Calculated properties

Formula & Symmetry & Theory & r²SCAN bandgap including SOC [eV] \\
\hline
KS$_4$SiY & P2$_1$, No. 4 & r2SCAN + spin-orbit coupling & 3.22 \\